- amorphous In-Ga-Zn oxide (In:Ga:Zn = 3:1:2), O atom (bonded to 2 In and 1 Zn; 2.48 Å from the defect) at interstitial H (charge -1; as a hydroxyl; nearest metals Ga at 2.4 Å, In at 2.6 Å, Zn at 2.7 Å, In at 2.7 Å and In at 2.9 Å): r²SCAN (remark: such values missed their lab check; a learned potential made the glass; metals trap two of the electrons, and in HSE06 such forms are almost never as stable as charge +1; includes a lasting rearrangement of the glass) electric quadrupole coupling constant C_Q of the O-17 nucleus 5.46 MHz, quadrupole asymmetry parameter η 0.18
- α-cristobalite SiO2(101) slab with single (Q3) silanols at a coverage of 4.9 nm⁻², C atom (in C6H19N3Sb; bonded to 3 H and N; C-N 1.48 Å; one of 2 alike) of reacted Sb(NMe2)3 (turned into C6H19N3Sb (with H from the slab, on O)), adsorbed at a surface density of 0.61 × 10¹⁴ per cm²: r2SCAN on r2SCAN+rVV10 geometries (remark: other products may be lower; less sure, as electrons probably drifted into a level that the hole pulls down) Bader charge on C in the core-hole state, including the charge of the hole -0.77 e, gain in QTAIM electron population of the adsorbate due to the core hole (exaggerates the charge transfer) 0.06
- adsorbate-free W(110), surface W atom (bonded to 10 W, and to Cl of the adsorbate; level with the adsorbate-free surface's top heavy atom) beside intact adsorbed MoO2Cl2, adsorbed at a surface density of 0.88 × 10¹⁴ per cm²: r2SCAN on r2SCAN+rVV10 geometries (remark: partly dissociated, with a bond stretched by over 18%; at best metastable, as a reacted form is lower) atoms-in-molecules (AIM) charge on W in the ground state 0.11 e, Bader charge on W in the core-hole state, including the charge of the hole -0.46 e
- an adlayer of CO on Si-terminated Mo3Si(110), 1.35 nm² cell: rev-vdW-DF2 (remark: not checked against measurements; lies above a mixture of thinner and denser layers in rev-vdW-DF2) average adsorption energy per adsorbate at a coverage of 6.7 nm⁻² (negative if bound) -1.53 eV, average adsorption energy per adsorbate at a coverage of 7.4 nm⁻² (negative if bound) -1.41 eV, average adsorption energy per adsorbate at a coverage of 8.9 nm⁻² (negative if bound) -1.27 eV
- Ta (elemental tantalum) (Im-3m), unsupported (110) film with a thickness of 2.34 nm, made, number of atomic layers N = 10: PBEsol on rescaled r2SCAN geometries Fermi-level DOS per atom 1.31 states/(eV atom)
- free-standing 2H-WS2 monolayer with an adsorbed Se atom: HSE06 (remark: not checked against measurements) E^f[X^0] with μ_Se fixed at bulk elemental Se 1.38 eV
- gaseous WCp, name: (cyclopentadienyl)tungsten: ωB97M-V without VV10//ωB97X-D3(BJ) (remark: not checked against measurements; a ground state's spin is unsure; a structure keeps a stray imaginary mode) isotropic static electronic polarizability 18.2 Å³
- [Pt(OH)(H2O)3]+ in aqueous media, S = 0 state in square-planar geometry: B3LYP-D4/C-PCM with no outer waters Pt–OH bond length 1.974 Å, shortest platinum–water bond length 2.048 Å, longest Pt–OH2 bond length 2.109 Å